DFT results

- MgCd2SnO4 in Amm2, neutral Mg interstitial, 32-atom cell, from the pure elements: r²SCAN+D3(BJ) (remark: doubtful: a label or description may not fit the structure that was computed) formation energy E_f -0.44 eV
- CoPt6Ni5 in P4/mmm, neutral Pt vacancy (next to 2 Co, 6 Ni and 4 Pt), 48-atom cell, from the pure elements: GGA-PBEsol formation energy E_f 1.98 eV
- Ta2Ge in I4/mcm, neutral vacant germanium site, supercell of 24 atoms, under tantalum-rich conditions: GGA-PBEsol formation energy E_f 1.31 eV
- Ba2ScPbO6 in Fm-3m, neutral scandium antisite on the barium site, 30-atom host supercell, chemical potentials taken from the elemental phases: PET-MAD-S 1.6 (machine-learned potential) formation energy E_f -2.24 eV
- CuMn2Se4 in Fd-3m, neutral Se-on-Cu antisite, 28-atom cell, from the pure elements: GGA-PBEsol formation energy E_f 1.95 eV
- SnSi5C2Ge4 in P3m1, neutral Ge vacancy (site 3 of 4), 36-atom cell, from the pure elements: HSE06 (remark: doubtful: it includes the strain energy of another functional's geometry) formation energy E_f 2.68 eV
- Cu2Ni3Ge2 in R-3m, neutral carbon in an interstitial position, 28-atom host supercell, chemical potentials taken from the elemental phases: GGA-PBEsol formation energy E_f 2.74 eV
- Ca4MgS5 in Immm, neutral native calcium interstitial, 30-atom host supercell, chemical potentials taken from the elemental phases: r²SCAN formation energy E_f 2.34 eV
- MnRh6SiAs3 in P-6m2, neutral vacant rhodium site (4-fold site), 33-atom host supercell, chemical potentials taken from the elemental phases: r²SCAN+rVV10 (remark: doubtful: it includes the strain energy of another functional's geometry) formation energy E_f 1.63 eV
- NiAuCu2Zn4 in R-3m, neutral vacant zinc site (next to 3 Au, 4 Cu, 1 Ni and 6 Zn), 32-atom host supercell, chemical potentials taken from the elemental phases: GGA-PBEsol formation energy E_f 1.10 eV
- filled skutterudite ThFe4P12, neutral vacant phosphorus site, 34-atom host supercell, chemical potentials taken from the elemental phases: MACE-MPA-0 (machine-learned potential) formation energy E_f 2.80 eV
- SrIn5 in P6/mmm, neutral oxygen in an interstitial position, supercell of 36 atoms, under strontium-rich conditions: GGA-PBEsol (remark: doubtful) formation energy E_f -2.71 eV